Calculated properties

* TlBa2InO5 [Ima2], ion: O, by: vacancy, directions: 3: r2SCAN (on a learned potential's structures, which DFT didn't relax again where its forces were small, with any size correction from that potential's own relaxations) (remark: here with no correction for the supercell's size) oxygen vacancy migration energy for three-dimensional diffusion 1.15 eV
* cubic LaAlO3 [Pm-3m]: r2SCAN (on a learned potential's structures, which DFT didn't relax again where its forces were small, with any size correction from that potential's own relaxations) oxygen vacancy migration energy for three-dimensional diffusion 0.80 eV
* scheelite-type O<sub>4</sub>VY, ion: O, by: vacancy, directions: 3: r2SCAN+U (on a learned potential's structures, which DFT didn't relax again where its forces were small, with any size correction from that potential's own relaxations) oxygen vacancy migration energy for three-dimensional diffusion 1.16 eV
* GeO<sub>6</sub>Sr<sub>2</sub>V [I4/mmm], ion: O, by: vacancy, directions: 3: r2SCAN+U (on a learned potential's structures, which DFT didn't relax again where its forces were small, with any size correction from that potential's own relaxations) (remark: here with no correction for the supercell's size) oxygen vacancy migration energy for three-dimensional diffusion 0.40 eV
* CuTaO3 [R-3c], ion: O, by: vacancy, directions: 3: r2SCAN+U (on a learned potential's structures, which DFT didn't relax again where its forces were small, with any size correction from that potential's own relaxations) oxygen vacancy migration energy for three-dimensional diffusion 0.80 eV
* Ac<sub>4</sub>Co<sub>3</sub>O<sub>12</sub>W [P2<sub>1</sub>/c], ion: O, by: vacancy, directions: 3: r2SCAN+U (on a learned potential's structures, which DFT didn't relax again where its forces were small, with any size correction from that potential's own relaxations) (remark: here with no correction for the supercell's size) oxygen vacancy migration energy for three-dimensional diffusion 0.35 eV
* scheelite-type LuO<sub>4</sub>V [I4<sub>1</sub>/a], ion: O, by: vacancy, directions: 3: r2SCAN (on a learned potential's structures, which DFT didn't relax again where its forces were small, with any size correction from that potential's own relaxations) oxygen vacancy migration energy for three-dimensional diffusion 1.08 eV
* cubic perovskite KO<sub>3</sub>Pa: r2SCAN (on a learned potential's structures, which DFT didn't relax again where its forces were small, with any size correction from that potential's own relaxations) oxygen vacancy migration energy for three-dimensional diffusion 0.66 eV
* NaNbO3 [R3c], ion: O, by: vacancy, directions: 3: r2SCAN (on a learned potential's structures, which DFT didn't relax again where its forces were small, with any size correction from that potential's own relaxations) oxygen vacancy migration energy for three-dimensional diffusion 0.47 eV
* γ-CuMoO<sub>4</sub> [P-1]: r2SCAN+U (on a learned potential's structures, which DFT didn't relax again where its forces were small, with any size correction from that potential's own relaxations) (remark: here with no correction for the supercell's size) oxygen vacancy migration energy for three-dimensional diffusion 1.76 eV
* Bi<sub>3</sub>Fe<sub>5</sub>O<sub>12</sub> [Ia-3d], ion: O, by: vacancy, directions: 3: r2SCAN+U (on a learned potential's structures, which DFT didn't relax again where its forces were small, with any size correction from that potential's own relaxations) (remark: here with no correction for the supercell's size) oxygen vacancy migration energy for three-dimensional diffusion 0.60 eV
* rhombohedral KNbO3 [R3m], ion: O, by: vacancy, directions: 3: r2SCAN (on a learned potential's structures, which DFT didn't relax again where its forces were small, with any size correction from that potential's own relaxations) oxygen vacancy migration energy for three-dimensional diffusion 0.50 eV
* Ba<sub>2</sub>In<sub>2</sub>O<sub>5</sub> [Pbam], ion: O, by: vacancy, directions: 3: r2SCAN (on a learned potential's structures, which DFT didn't relax again where its forces were small, with any size correction from that potential's own relaxations) oxygen vacancy migration energy for three-dimensional diffusion 1.20 eV
* MoO<sub>3</sub> [P6<sub>3</sub>], ion: O, by: vacancy, directions: 3: r2SCAN+U (on a learned potential's structures, which DFT didn't relax again where its forces were small, with any size correction from that potential's own relaxations) (remark: here with no correction for the supercell's size) oxygen vacancy migration energy for three-dimensional diffusion 0.88 eV
* Co<sub>3</sub>La<sub>4</sub>O<sub>12</sub>W [P2<sub>1</sub>/c], ion: O, by: vacancy, directions: 3: r2SCAN+U (on a learned potential's structures, which DFT didn't relax again where its forces were small, with any size correction from that potential's own relaxations) (remark: here with no correction for the supercell's size) oxygen vacancy migration energy for three-dimensional diffusion 0.49 eV
* rhombohedral BiFeO3 [R3c], ion: O, by: vacancy, directions: 3: r2SCAN (on a learned potential's structures, which DFT didn't relax again where its forces were small, with any size correction from that potential's own relaxations) (remark: here with no correction for the supercell's size) oxygen vacancy migration energy for three-dimensional diffusion 0.31 eV
* Nd<sub>2</sub>NiO<sub>4</sub> [Immm], ion: O, by: vacancy, directions: 3: r2SCAN+U (on a learned potential's structures, which DFT didn't relax again where its forces were small, with any size correction from that potential's own relaxations) (remark: here with no correction for the supercell's size) oxygen vacancy migration energy for three-dimensional diffusion 1.44 eV
* Ca2Al2O5 [Ima2]: r2SCAN (on a learned potential's structures, which DFT didn't relax again where its forces were small, with any size correction from that potential's own relaxations) (remark: here with no correction for the supercell's size) oxygen vacancy migration energy for three-dimensional diffusion 1.09 eV